formula; system; theory; remark; substitution energy [eV]
stephanite (Ag5SbS4); substitutional cadmium impurity at the antimony site (Cd_Sb), site fraction 1/4; HSE06; doubtful: it includes the strain energy of another functional's geometry; 0.89